Q: What does r²SCAN give for Rb2Fe5O8 [C2, monoclinic]?
A: The volume per atom is 16.5 Å³ per atom.

Q: What does r2SCAN+rVV10 give for Ra(PF6)2 [C2, monoclinic]?
A: The volume per atom is 13.5 Å³ per atom.

Task: estimate the r²SCAN result for Na5Fe6Ge2As4 [Cmm2, orthorhombic].
Answer: volume per atom 19.8 Å³ per atom

Q: What does r2SCAN+U give for Mn3SiO5 [C2/m]?
A: The volume per atom is 13.7 Å³ per atom.

Q: What does r²SCAN give for FeAu(CN)2 [R3m]?
A: The volume per atom is 14.0 Å³ per atom.

Task: estimate the r²SCAN result for Cd2MnS3 [Cm].
Answer: volume per atom 24.1 Å³ per atom

Q: What does r2SCAN+U give for CoFeO2(OH)2 [P2_1/c, monoclinic]?
A: The volume per atom is 7.6 Å³ per atom.

Task: estimate the PBE result for CuAl3O6 [R3, rhombohedral].
Answer: volume per atom 9.1 Å³ per atom

Q: What does r²SCAN give for KMo3Se3 [P6_3/m, hexagonal]?
A: The volume per atom is 23.5 Å³ per atom.

Q: What does r²SCAN give for Sr4SiI3Br [C2/m, monoclinic]?
A: The volume per atom is 41.1 Å³ per atom.

Q: What does r²SCAN give for Na4GeO4 [P-1, triclinic]?
A: The volume per atom is 13.4 Å³ per atom.

Q: What does r²SCAN give for LuRhBi [P-62m]?
A: The volume per atom is 21.4 Å³ per atom.